Calculations on Ba₂Si₃O₈ (P2₁, No. 4) (-1.5% biaxial strain in the (001) plane) with r2SCAN+D3(BJ)-ATM yield a softest optical mode frequency at q = 0 (negative if unstable) of 57.62 cm⁻¹.

Calculations on Hf6ScGaN (P3m1) with WC yield a density of states within about 0.2 eV of the Fermi energy of 0.973 states/eV per atom.